{"formula": "ScYLi2SeS3", "sg": "Pm, monoclinic", "xc": "PBEsol", "static k value": 20}
{"formula": "ordered Mg0.4Cd0.2Zn0.4O", "sg": "R3m, rhombohedral", "xc": "PBEsol", "remark": "doubtful", "static k value": 9}
{"formula": "B2PAs", "sg": "P-4m2", "xc": "PBEsol", "remark": "doubtful", "static k value": 10}
{"formula": "SnBaLi2Te2Se2", "sg": "Fmm2, orthorhombic", "case": "using the Li2SrSnTe2Se2 cell parameters", "xc": "r2SCAN", "static k value": 10}
{"formula": "GaAl2Ag3O6", "sg": "C2/m, monoclinic", "xc": "r2SCAN", "static k value": 10}
{"formula": "Ga2AlNa3O6", "sg": "C2/m, monoclinic", "xc": "r2SCAN", "static k value": 9}
{"formula": "MgBa2Se2I2", "sg": "I4/mmm, tetragonal", "xc": "r2SCAN", "static k value": 15}
{"formula": "GaRbCs2F6", "sg": "C2/m, monoclinic", "xc": "r2SCAN", "static k value": 8}
{"formula": "BeRbCl3", "sg": "Cmc21, orthorhombic", "case": "under uniaxial strain of +2.4% in the [001] direction, other dimensions fixed", "xc": "r2SCAN", "static k value": 5}
{"formula": "KB2SbO6", "sg": "R-3", "xc": "PBEsol", "static k value": 7}
{"formula": "Y2Ag2Se3S", "sg": "Cm", "xc": "PBEsol", "static k value": 15}
{"formula": "NbAlO4", "sg": "I41md, tetragonal", "measured": "NbAlO4 (C2/m): static permittivity 12 (ceramic, microwave frequency)", "xc": "PBEsol", "static k value": 104}
{"formula": "AlGa4TlP6", "sg": "P3m1, trigonal", "xc": "PBEsol", "remark": "doubtful", "static k value": 14}
{"formula": "CdB2PbO6", "sg": "R-3, rhombohedral", "xc": "PBEsol", "static k value": 12}
{"formula": "ZnTiN2", "sg": "P3m1", "xc": "r²SCAN+D3(BJ)-ATM", "static k value": 166}
{"formula": "ordered MgS0.25Se0.25Te0.5", "sg": "P3m1, trigonal", "xc": "PBEsol", "static k value": 8}